DFT results

crystal	space group	case	theory	remark	result
neutral Al atom interacting with a neutral Rb atom in vacuum	-	lowest electronic state found, relative to the separate atoms	scalar-relativistic LDA	not checked against measurements	interaction energy at a separation of 1.8 Å 5.955 eV; interaction energy at a separation of 2 Å 2.998 eV; interaction energy at a separation of 2.2 Å 1.373 eV; interaction energy at a separation of 2.4 Å 0.454 eV; interaction energy at a separation of 2.6 Å -0.043 eV; interaction energy at a separation of 2.8 Å -0.365 eV
cubic niobium	Im-3m, #229	freestanding [110]-oriented nanowire, 1.34 nm in diameter,, 36 atoms per repeat	PBEsol on rescaled r2SCAN geometries	functionals differ widely on its moments	largest atomic moment, m_max 0.00 μB
H/Ge(110) surface, H-covered everywhere but the reaction site	-	reaction Cl* + H* → HCl(g) (recombinative desorption) at two bonded surface atoms (Ge-Cl and Sn-H), 1.36 nm² cell	HSE06-D3(BJ)//r2SCAN+rVV10 with a CCSD(T) cluster correction	r2SCAN+rVV10 missed its lab check on barriers	activation energy 2.00 eV; reverse barrier from the adsorbed products 0.59 eV
single HF molecule on freestanding ML h-BN with one O-substituted nanopore (central N + 3 nearest neighbors removed, 6 edge atoms replaced)	-	-	transition-state theory on rev-vdW-DF2 on r2SCAN+rVV10 geometries	not checked against measurements; rough, by a factor of ten or more; no tunnelling	per-pore rate of crossing the membrane barrier as log₁₀(r/s⁻¹), from the free gas at 25 °C and 1 bar 0.6; per-pore rate of crossing the membrane barrier as log₁₀(r/s⁻¹), from the free gas at 400 °C and 1 bar 3.3
amorphous In-Zn oxide (In:Zn = 5:1)	-	O atom (neighbours In at 2.06 Å (which has 5 O), In at 2.16 Å (5 O), In at 2.32 Å (6 O); 2.36 Å from the defect) at an O vacancy (charge +2; the missing O was bonded to 4 In; nearest metals In at 2.1 Å, In at 2.2 Å, In at 2.4 Å, In at 2.8 Å and In at 3.6 Å)	LAK on r2SCAN geometries	such values missed their lab check; a learned potential made the glass; the sign means little, as η is near 1	¹⁷O QCC (C_Q) 4.80 MHz; quadrupole asymmetry parameter η 0.93
amorphous In-Ga-O with In:Ga = 3:1	-	In atom (bonded to 5 O at 2.06 to 2.21 Å), defect-free, quenched sample 2	LAK on r2SCAN geometries	such values missed their lab check, which had only other elements; a learned potential made the glass	indium-115 quadrupolar coupling C_Q 349 MHz
bare Si(001)-2×1	-	band of the rock of SiH2 bonded to C and Si (mixed with the motion of the slab's own bonds; one mode per cell) at the reacting site after the step SiH3CH3(g) → SiH2CH3* + H* (at the two atoms of one dimer (bare Si and bare Si)), 2.4 nm² cell	r2SCAN+rVV10	the product may have lower forms	assigned motion's contribution to the vibrational band 55 %
electron ionization of gaseous La(SiH3)3 with neutral loss of La(SiH3)2 to leave SiH3⁺ and 2 free electrons	-	-	B2GP-PLYP-D3(BJ)//ωB97X-D3(BJ)	not checked against measurements	thermodynamic energy threshold E_thr at 0 K 10.38 eV
cubic Y2O3	Ia-3	vacancy of Y, charge -2, spin 1/2, on the Y site with 6 O at a mean 2.28 Å, about C1 symmetry, nucleus: Y with 6 O at 2.11 to 2.41 Å, 2.41 Å from the atom with the most spin	hybrid DFT (HSE06)	this charge is never the stable one; the isotropic part lacks core polarization	⁸⁹Y HFC principal value (smallest in magnitude) 3.94 MHz; yttrium-89 principal hyperfine coupling of intermediate magnitude 5.79 MHz; largest-magnitude principal component of A(⁸⁹Y) 6.16 MHz
H interstitial in amorphous In-Ga-O (In:Ga = 2:1)	-	-	DD-PBE0	a learned potential made the glass; not checked against measurements; in r2SCAN it would probably ionise first at some sites	standard deviation of the easiest single hop's barrier height over sites, for H hopping from metal to metal in charge state -1 0.31 eV
clean Ru(0001) surface	-	pentakis(dimethylamido)tantalum adsorbed on a full inhibitor layer of acetylacetone (enol) (bound by Hacac → C5H7O2* + ½ H2; 2.5 per nm²), less one molecule per cell,, 1.57 nm² cell	optB88-vdW//r2SCAN+rVV10	not checked against measurements	molecular adsorption energy, E(surface + molecule) − E(surface) − E(molecule) -1.27 eV
O2 interstitial in amorphous InGaZnO4	-	-	HISS	a learned potential made the glass; not checked against measurements, and a related check on crystals missed	standard deviation over sites beside voids of the effective correlation energy U 0.48 eV
Ge-H bond cleavage in GeH(SiH3)2-H (SiGe cluster model) by aqueous OH⁻	-	3 further explicit waters, etchant at 1 mol/L, direct path with no adduct	PBE0-D3(BJ)/SMD//B3LYP-D4	this method missed its lab check	Gibbs energy change ΔG for forming the prereaction complex from the separated reactants at 25 °C 33.8 kJ mol⁻¹; ΔG(separated reactants → TS) at 25 °C for Ge–H rupture accompanied by Ge–O formation and H transfer 119.6 kJ mol⁻¹; Gibbs free energy of the product complex relative to the separated reactants at 25 °C 28.2 kJ mol⁻¹
amorphous Al2O3 with 7.2 OH per 100 Å² of surface	-	full inhibitor layer of butanoic acid (bound by nPrCOOH + OH* → C4H7O2* + H2O), 1.11 nm² cell, 4.5 molecules per nm²	HSE06-D3(BJ)//r2SCAN+rVV10	r2SCAN+rVV10 missed its lab check on layers' densities and losses; one patch of a glass that a learned potential made; the slab has a lower form	reaction energy per molecule, averaged over the layer -0.58 eV; adsorption reaction energy of the weakest-bound molecule in the layer (negative = exothermic) -0.52 eV
P42/nmc-phase Hf0.5Zr0.5O2 whose cation sites are 6.25% Ni and whose O sites are 3.12% vacant, the vacancies compensating the dopant	-	stress-free, one quasi-random Hf15Zr15Ni2O62 cell	DFT-PBEsol	not checked against measurements; the tetragonal cell is distorted, and is tetragonal only on average	average high-frequency dielectric constant ε∞ 5.40
Mo(110) with one threefold-site O atom per two top-layer Mo atoms (2×1 periodicity)	-	O atom (bonded to C, and to 2 Mo of the surface) of intact adsorbed tricarbonyl(1,3-cyclohexadiene)ruthenium, coverage 0.89 per nm²	r2SCAN ΔSCF on r2SCAN+rVV10 geometries	its lab check passed, but had no case like this; at best metastable, as a reacted form is lower	O 1s core-level binding energy (CLBE, Fermi-level reference, aligned to one measured peak) 531.41 eV
gas-phase reaction TiCl2(NH2)2 → TiCl2(NH2) + NH2	-	-	CCSD(T)//PBE0-D3(BJ)	not checked against measurements	bond dissociation enthalpy (BDE) at 298 K 343.1 kJ mol⁻¹
tetragonal (P42/nmc) HfO2	-	clamped to the polar phase's (111) plane at +1% biaxial strain, in its own lowest orientation	r2SCAN+rVV10	-	effective coordination number around Hf 6.5; mean bond distance of Hf to its bonded neighbours 2.137 Å; effective coordination number around O 3.2; mean bond distance of O to its bonded neighbours 2.137 Å
gaseous Hf(OiPr)	-	name: isopropoxohafnium	ωB97M-V//ωB97X-D3(BJ)	not checked against measurements; spin-contaminated	vertical ionization energy 6.14 eV
interstitial C near the interface of SiO2 on 4H-SiC(11-20)	-	0.9 Å into the amorphous SiO2 from interface 1, bonded to 1 C + 1 O at charge +2, bonded to 1 O at charge -2	hybrid DFT (HSE06)	one site in one model; one charge is only metastable; includes a wider rearrangement of the stack; the defect moves or rebonds away from this site; not converged with the cell's size; its depth differs with its charge; this method missed its lab check	position of the 0/-1 charge transition level relative to the valence-band maximum of 4H-SiC 3.85 eV; 0/-1 charge-transition level with respect to the 4H-SiC CBM, positive below it -0.72 eV; (0/-1) charge transition level above the VBM of amorphous SiO2 6.24 eV; E_CBM(a-SiO2) − ε(0/-1) 1.23 eV; position of the 0/-2 charge transition level relative to the valence-band maximum of 4H-SiC 3.26 eV; 0/-2 charge-transition level with respect to the 4H-SiC CBM, positive below it -0.12 eV
wurtzite gallium nitride	-	B_i, charge +3, no free-carrier scattering, 1e20 defects/cm³, averaged over directions	PBEsol (partly with r2SCAN force constants) + T-matrix and Boltzmann transport	the same calculation in r2SCAN missed its lab check on dopants that give free carriers; the defect's scattering is probably a little low; from a small supercell, whose images affect the defect strongly; rough, as an atom is too loosely held to be harmonic; the force constants are rough	κL at 200 K 55.3 W/m-K; κL at 400 K 39.6 W/m-K; κL at 600 K 32.2 W/m-K
TiSi2	Fddd	Rh on Si's site	optB86b-vdW on r2SCAN geometries	not checked against measurements	Rh impurity formation energy, referenced to bulk Rh and bulk Si 0.92 eV
tetragonal zirconia	P4_2/nmc, #137	Cr_i	DD-RSH-CAM	a lower state may be missing; less sure for a partly filled d or f shell; this method missed its lab check	(+/0) level relative to the valence band maximum 5.88 eV; (+/0) level's depth below the conduction band minimum 0.79 eV
polar orthorhombic HfO2 (space group 29) with cation-site Sb at 18.8% and compensating O vacancies on 4.69% of the O sublattice	-	stress-free, one quasi-random Hf26Sb6O61 cell	HSE06 on r2SCAN+rVV10 geometries	not checked against measurements	computed Eg (counting any defect levels) 3.49 eV